{"compound": "rhombohedral LaAlO3", "space_group": "R-3c", "system": "Si on Al's site next to interstitial H", "method": "hybrid DFT (HSE06)", "remark": "Si_Al–H_i(+2) is lower with its parts further apart", "metastable transition level above valence band (+2/+1) [eV]": 5.12, "metastable transition level below conduction band (+2/+1) [eV]": 0.35}
{"compound": "monoclinic ZrO2", "space_group": "P21/c", "system": "Cl on O's site next to Sr on Zr's site", "method": "DFT (r2SCAN)", "metastable transition level above valence band (0/-1) [eV]": 0.18}
{"compound": "theta-Al2O3", "space_group": "C2/m", "system": "Si on Al's site next to a vacancy of O", "method": "DFT (r2SCAN)", "metastable transition level above valence band (+2/+1) [eV]": 1.12, "metastable transition level above valence band (-2/-3) [eV]": 5.35}
{"compound": "hexagonal germanium dioxide", "system": "yttrium-on-germanium substitution next to an yttrium-on-germanium substitution", "method": "hybrid DFT (HSE06)", "metastable transition level above valence band (0/-1) [eV]": 3.40, "metastable transition level below conduction band (0/-1) [eV]": 2.16}